compound & system & functional & remark & result \\
\hline
the reaction NH2NH* → NH2* + NH* on Ru(10-11) & - & rev-vdW-DF2 & not checked against measurements & reaction energy at infinite separation of the adsorbed species -1.84 eV \\
SiO$_{2}$ glass & reaction Si-O + HBr → Si-Br + H-O of one molecule with one Si-O bond, at one 1.62 Å bond picked for a low product, with the attacked Si bonded to 4 O, and the leaving O to 2 Si at an angle of 143° to the bond & rev-vdW-DF2 on r²SCAN+rVV10 geometries & the same calculation in r2SCAN+rVV10 missed its lab check on reaction energies; a learned potential made the glass & reaction energy ΔE referenced to the isolated molecule and the bare glass, negative if favorable -0.20 eV \\
clean (110) surface of tungsten & reaction Ta(NtBu)(NMe2)3 → C10H26N4Ta* + H* (by C-H scission; Ta(NtBu)(NMe2)3 = (tert-butylimido)tris(dimethylamido)tantalum) at a full inhibitor layer of butanethiol (bound by BuSH → C4H9* + S* + ½ H2; 2.7 per nm²), less one molecule per cell,, 1.48 nm² cell & rev-vdW-DF2//r²SCAN+rVV10 & not checked against measurements; the inhibitors move aside, over an unknown barrier & reaction energy from the separated reactants to the adsorbed products -1.44 eV \\
amorphous TiO$_{2}$ surface bearing 4.1 OH groups per nm² & reaction O-H* + TiCl4 → O-TiCl3* + HCl, 1.46 nm² cell & rev-vdW-DF2//r²SCAN+rVV10 & not checked against measurements; one patch of a glass that a learned potential made & reaction energy from the separated reactants to the adsorbed products -1.02 eV; reaction energy from the separated reactants to the separated products -0.64 eV; desorption energy of the gaseous by-product 0.38 eV \\
elementary step CH$_{2}$CHCH$_{2}$* → CH$_{2}$CHCH* + H* at the Al/Ni-terminated (110) surface of NiAl & - & r²SCAN+rVV10//rev-vdW-DF2 & not checked against measurements & reaction energy at infinite separation of the adsorbed species 0.00 eV \\
elementary step Ta(NH$_{2}$)(HI)(ad) → Ta(NH$_{2}$)(ad) + HI(ad) on ε-TaN(10$\bar{1}$1) terminated by N atoms & - & optB88-vdW//rev-vdW-DF2 & this method puts whole depositions too far uphill & reaction energy at infinite separation of the adsorbed species -0.17 eV \\
scission of surface-bound Ti(NH$_{3}$)F$_{2}$ into surface-bound TiF$_{2}$ and NH$_{3}$ on the N/Ti termination of TiN(100) & - & RPBE//rev-vdW-DF2 & this method puts whole depositions too far uphill & reaction energy at infinite separation of the adsorbed species 0.31 eV \\
clean (110) surface of molybdenum & reaction [C5H7O2]* + Ru(tmm)(CO)3 → [C5H7O2]Ru(tmm)(CO)2* + CO (Ru(tmm)(CO)3 = tricarbonyl(trimethylenemethane)ruthenium) at a full inhibitor layer of acetylacetone (enol) (bound by Hacac → C5H7O2* + ½ H2; 3.3 per nm²), less one molecule per cell,, 1.54 nm² cell & optB88-vdW//r²SCAN+rVV10 & not checked against measurements & reaction energy from the separated reactants to the adsorbed products -0.17 eV; reaction energy from the separated reactants to the separated products 0.00 eV \\
CoCl$_{2}$* + SiI$_{3}$* → CoCl* + SiClI$_{3}$* step on the (111) surface of CoSi$_{2}$ with Si termination & - & optB88-vdW//rev-vdW-DF2 & this method puts whole depositions too far uphill & reaction energy at infinite separation of the adsorbed species 0.78 eV \\
non-crystalline Si$_{3}$N$_{4}$ with 4.3 surface NH$_{2}$ and 4.3 surface NH per square nanometer & reaction N-H* + Ru(tmm)(CO)3 → N-Ru(CO)3(tmm·H)* (Ru(tmm)(CO)3 = tricarbonyl(trimethylenemethane)ruthenium) at a full inhibitor layer of benzoic acid (bound by PhCOOH + NH2* → C7H5O2* + NH3; 4.3 per nm²), less one molecule per cell,, 1.16 nm² cell & r²SCAN+rVV10 & not checked against measurements; its edge-sharing tetrahedra may be unusually reactive; one patch of a glass that a learned potential made; the slab has a lower form & reaction energy from the separated reactants to the adsorbed products 1.68 eV \\
the reaction SiF* + H* → HF* + Si* on Mo/Si-terminated tetragonal MoSi2(110) & - & optB88-vdW//rev-vdW-DF2 & not checked against measurements & reaction energy at infinite separation of the adsorbed species 1.09 eV \\
Si$_{28}$B$_{6}$P$_{4}$O$_{75}$ model of BPSG with three B and two P for every 14 Si & reaction P=O + H2O → P(OH)-OH of one molecule with one P=O bond, lowest found in a search over such bonds & PBE0-D3(BJ) on r²SCAN+rVV10 geometries & the same calculation in r2SCAN+rVV10 missed its lab check on reaction energies; the glass is a bond-switching model & reaction energy ΔE referenced to the isolated molecule and the bare glass, negative if favorable -0.78 eV \\
Si(111), with one H on each top Si atom & etch step (*Si)GeH2(OH) → *SiH + GeH(OH)(g) (GeH(OH) leaving), 1.15 nm² cell & rev-vdW-DF2//r²SCAN+rVV10 & not checked against measurements & reaction energy (to the adsorbed products, before desorption) 0.92 eV \\
breakup of surface-bound SiF$_{3}$CH$_{3}$ into surface-bound SiF$_{2}$CH$_{3}$ and F fragments on (021)-oriented, Si-terminated C49 TiSi$_{2}$ (crystal axes chosen so that a < c < b) & - & optB88-vdW//rev-vdW-DF2 & not checked against measurements & reaction energy at infinite separation of the adsorbed species -0.23 eV \\
surface reaction SiCl$_{2}$N(C(CH$_{3}$)(NCH(CH$_{3}$)$_{2}$))(CH(CH$_{3}$)$_{2}$)(ads) → SiClN(C(CH$_{3}$)(NCH(CH$_{3}$)$_{2}$))(CH(CH$_{3}$)$_{2}$)(ads) + Cl(ads) on CoSi(100) with Co/Si termination & - & RPBE//rev-vdW-DF2 & not checked against measurements & reaction energy at infinite separation of the adsorbed species -0.04 eV \\
monoclinic HfO$_{2}$($\bar{1}$11) ALD starting surface with 2.3 terminal hydroxyls and 2.3 bridging hydroxyls (OH) per nm² & reaction O-H* + O-ZnEt* → (O)2Zn* + C2H6 (later ligand exchange; following O-H* + ZnEt2 → O-ZnEt* + C2H6; the grafted Zn is bonded to one O and one OH of the surface), 1.31 nm² cell & HSE06-D3(BJ)//r²SCAN+rVV10 & not checked against measurements & ΔE$_{rxn}$ (separated products) 1.31 eV; energy of reaction to the separated products, best of the sites examined 1.25 eV; energy change of reaction up to the adsorbed products 0.88 eV; desorption energy of the gaseous product 0.44 eV \\
otherwise clean Si$_{0.5}$Ge$_{0.5}$(001)-(2×1) coherently strained to Si (−2.0% strain) & reaction GeH2* → GeH* + H* (decomposition of an adsorbed fragment; the group's H moves to a surface Ge atom that is bonded to its site) bridging neighbouring atoms of two dimers in one row (Si and Si), 2.36 nm² cell & r²SCAN+rVV10 & not checked against measurements; a state with two lone dangling bonds may have a lower, spin-polarized form; one random arrangement of the alloy; other bonds change too & energy change of the reaction -0.22 eV \\
fluorinated β-Ga$_{2}$O$_{3}$ (010) surface with an F coverage of 11.6 nm⁻² & ligand transfer F* + Zn(C2H5)2 → C2H5* + ZnF(C2H5), which hands C2H5 to a top Ga atom (originally bonded to 3 F and 2 O), 1.37 nm² cell & r²SCAN+rVV10 & not checked against measurements; the product has a lower form; the surface is metastable, as it has a lower form & reaction energy from the separated reactants to the separated products 0.40 eV; product desorption energy 2.48 eV \\
the reaction Si2* → 2 Si* on Al-terminated RuAl(100) & - & optB88-vdW//rev-vdW-DF2 & not checked against measurements & reaction energy at infinite separation of the adsorbed species 0.03 eV \\
CH$_{2}$-bridged OSG (SiCOH) with CH$_{2}$ at 25% of the bridging sites (modeled as Si$_{32}$C$_{16}$O$_{48}$H$_{32}$) & reaction Si-O + H2O → Si-OH + H-O of one molecule with one Si-O bond, at one 1.64 Å bond picked as typical, with the attacked Si bonded to 2 O and 2 C, and the leaving O to 2 Si at an angle of 131° to the bond & r²SCAN on r²SCAN+rVV10 geometries & the same calculation in r2SCAN+rVV10 missed its lab check on reaction energies; the glass is a bond-switching model & reaction energy ΔE referenced to the isolated molecule and the bare glass, negative if favorable 1.01 eV \\
dissociation step cyclo[CH$_{2}$CHCHCHCHCH]_ads → C$_{6}$H$_{6}$_ads + H_ads on the Rh(211) slab & - & r²SCAN+rVV10//rev-vdW-DF2 & not checked against measurements; the slab's lower magnetic state isn't used & reaction energy at infinite separation of the adsorbed species -0.70 eV \\
reaction Ru(EtCp)2* → Ru(cyclo[C(CHCH3)CHCHCHCH])(EtCp)* + H* on Ru/Si-terminated CsCl-type RuSi(110) & - & optB88-vdW//rev-vdW-DF2 & this method puts whole depositions too far uphill & reaction energy at infinite separation of the adsorbed species 0.39 eV \\
elementary step Ti(CH$_{3}$)F$_{3}$* + * → TiF$_{3}$* + CH$_{3}$* on Al-terminated Al$_{3}$Ti(110) & - & optB88-vdW//rev-vdW-DF2 & this method puts whole depositions too far uphill & reaction energy at infinite separation of the adsorbed species 0.60 eV \\
NiSi(010) without adsorbates, in the Pnma convention that takes b as the shortest axis & reaction MoCl5 → MoCl4* + Cl* at a full inhibitor layer of (dimethylamino)trimethylsilane (bound by SiMe3(NMe2) → SiC5H14N* + ½ H2; 0.9 per nm²), 1.13 nm² cell & rev-vdW-DF2//r²SCAN+rVV10 & not checked against measurements; other bonds change too; the slab has a lower form & reaction energy from the separated reactants to the adsorbed products -3.41 eV \\